DFT results

When Cd1 Sb1 (010) (Pbca, No. 61) (4.1 Å film) is calculated with DFT-PBEsol, the CBM depth below vacuum is 3.60 eV.